DFT results

gas-phase ion-pair dissociation e⁻ + RuH(CO)4 → Ru(CO)4⁺ + H⁻ + e⁻ | B2GP-PLYP-D3(BJ)//ωB97X-D3(BJ) (remark: not checked against measurements) | 0 K thermochemical limit for the reaction: 9.40 eV
gas-phase dissociative electron attachment e⁻ + SeCl(NEtMe) → SeCl⁻ + NEtMe | B2GP-PLYP-D3(BJ)//ωB97X-D3(BJ) (remark: not checked against measurements) | 0 K thermochemical limit for the reaction: -0.03 eV
the gas-phase ion-pair formation e⁻ + IrH(CO)2 → Ir(CO)2⁺ + H⁻ + e⁻ | B2GP-PLYP-D3(BJ)//ωB97X-D3(BJ) (remark: not checked against measurements; a ground state's spin is unsure) | 0 K thermochemical limit for the reaction: 10.78 eV
gas-phase dissociative ionization e⁻ + Ge(allyl)Cl3 → Ge(allyl)Cl2 + Cl⁺ + 2 e⁻ | B2GP-PLYP-D3(BJ)//ωB97X-D3(BJ) (remark: not checked against measurements) | 0 K thermochemical limit for the reaction: 16.83 eV
gas-phase dissociative ionization e⁻ + Ti(NMe2)(OH)2 → Ti(OH)2 + NMe2⁺ + 2 e⁻ | B2GP-PLYP-D3(BJ)//ωB97X-D3(BJ) (remark: not checked against measurements; a ground state's spin is unsure; the ion is taken intact, though it has a lower isomer) | 0 K thermochemical limit for the reaction: 12.35 eV
gas-phase dissociative ionization e⁻ + Ru(CO)4(NMe3) → Ru(CO)4 + NMe3⁺ + 2 e⁻ | ωB97M-V//ωB97X-D3(BJ) (remark: not checked against measurements) | 0 K thermochemical limit for the reaction: 8.77 eV
dissociative electron capture by gaseous AlH2(OH) to give AlH(OH) + H⁻ | CCSD(T)//ωB97X-D3(BJ) (remark: not checked against measurements) | 0 K thermochemical limit for the reaction: 2.88 eV
gas-phase ion-pair dissociation e⁻ + S2F2 → SSF⁺ + F⁻ + e⁻, parent molecule: disulfur difluoride | B2GP-PLYP-D3(BJ)//ωB97X-D3(BJ) (remark: not checked against measurements) | 0 K thermochemical limit for the reaction: 8.90 eV
Br atom elimination from ZrCl2Br2 upon gas-phase electron capture to leave the ZrCl2Br⁻ anion | PBE0-D3(BJ)//ωB97X-D3(BJ) (remark: not checked against measurements; a ground state's spin is unsure) | 0 K thermochemical limit for the reaction: 2.87 eV
dissociative electron capture by gaseous WO(NH2)2 to give W(NH2)2 + O⁻ | ωB97M-V//ωB97X-D3(BJ) (remark: not checked against measurements; a ground state's spin is unsure) | 0 K thermochemical limit for the reaction: 6.53 eV
gas-phase dissociative ionization e⁻ + MgH(OiPr) → Mg(OiPr)⁺ (rearranged) + H + 2 e⁻ | ωB97M-V//ωB97X-D3(BJ) (remark: not checked against measurements) | 0 K thermochemical limit for the reaction: 10.09 eV
dissociative (e,2e) reaction of gas-phase WO2Br2 leading to neutral WOBr2 and the O⁺ ion | B2GP-PLYP-D3(BJ)//ωB97X-D3(BJ) (remark: not checked against measurements; a ground state's spin is unsure) | 0 K thermochemical limit for the reaction: 20.96 eV